Calculations on brannerite CeTi2O6 with r2SCAN+rVV10 yield a calculated band-gap energy of 2.3 eV. As measured, it has a band gap of 2.7 eV.